First-principles data

With DFT (r2SCAN), we obtain for Ga3Li4Si3O12Br sodalite (temp. 600 K) a cubic forces at classical thermal displacements percent of harmonic of 21, a four phonon percent of heat carrying phonons scattering of 13 and a tunnelling percent of conductivity of 16.
With DFT (r2SCAN), we obtain for rhombohedral ScF3 (R-3c, rhombohedral) (temp. 300 K) a cubic forces at classical thermal displacements percent of harmonic of 19, a four phonon percent of heat carrying phonons scattering of 19 and a tunnelling percent of conductivity of 19.
With DFT (r2SCAN), we obtain for Mg5CaP4 (P-3m1, trigonal) (temp. 600 K) a cubic forces at classical thermal displacements percent of harmonic of 27, a four phonon percent of heat carrying phonons scattering of 23 and a tunnelling percent of conductivity of 25.
With DFT (r2SCAN), we obtain for Ba3Sc2O6 (I4/mmm) (at 300 K) a cubic forces at classical thermal displacements percent of harmonic of 15, a four phonon percent of heat carrying phonons scattering of 10 and a tunnelling percent of conductivity of 8.